First-principles data

| Formula | Symmetry | System | Theory | Remark | Result |
|---|---|---|---|---|---|
| ordered GeS0.5Se0.5 | Pmn21 | - | rVV10 | - | bulk modulus 29 GPa |
| BaSnZr2O6 | Pmm2 | - | PBEsol | - | electron effective mass 0.77 m_e |
| ordered Sn0.25Ge0.125Si0.625 | Cm | - | GFN1-xTB (tight binding) | - | bulk modulus 71 GPa |
| KBiZr2O6 | Pmm2 | - | LDA | doubtful | electron effective mass 1.38 m_e |
| Ta2NbCrV2C4 | Pm | - | LDA | - | magnetic moment 0.00 μB/atom |
| Mg2SnBr6 | - | 2D form | HSE06@PBE | - | electron affinity 3.18 eV |
| In3GaPAs3 | Pmm2 | - | r2SCAN | - | lowest optical phonon at the zone centre (negative if imaginary) 48.29 cm⁻¹ |
| ScH2F | P4/mmm | fixed InH2F cell | PET-MAD-S 1.6 (machine-learned potential) | - | lowest optical phonon at the zone centre (negative if imaginary) -398.7 cm⁻¹ |
| InB3Sb4 | R3m | - | LDA | doubtful | density of states within about 0.2 eV of the Fermi level 0.285 states/eV per atom |
| Ni2Cu3Al | Pm | ε_biax = -2.4% in the (001) plane | PBE | - | longest distance from Ni to its first shell of neighbours 2.641 Å; strain normal to the (001) plane 1.699 % |
| SnPBr | P3m1 | pressurized to 0.5 GPa | HSE06@PBE | - | computed band gap 1.18 eV |
| Lu2Ru3Fe3Si4 | P2/m | - | vdW-DF-cx | - | magnetic moment 0.34 μB/atom |
| ordered InAl0.5Ga0.5Se3 | Cm | - | PBE | - | electron effective mass 0.15 m_e |
| collapsed tetragonal calcium iron arsenide | I4/mmm | ε_biax = -0.8% in the (110) plane | PET-OMat-S (machine-learned potential) | - | lowest optical phonon at the zone centre (negative if imaginary) 150.3 cm⁻¹ |
| disilicon dinitride oxide (Si2N2O) | Cmc21 | +2.4% uniaxial strain parallel to [010] | PBE | - | energy relative to the unstrained cell 4.712 meV/atom; uniaxial stress, positive in tension 5.379 GPa |
| HfV3N4 | Cmmm | - | PBEsol | - | magnetic moment 0.14 μB/atom |